Computed values

compound  symmetry  case  method  result
Cs$_2$TeO$_3$ (cesium tellurite)  P3  Bi replacing Te, 1 in 6  DD-r2SCANH  calculated gap between filled and empty levels 3.407 eV; net spin moment of the cell 1 μB; largest spin moment on one atom 0.267 μB
ordered Cd$_{0.6}$Hg$_{0.4}$Se  Cm  Ag replacing Cd (site 2 of 2), 1 in 9  AM05  calculated gap between filled and empty levels 0.000 eV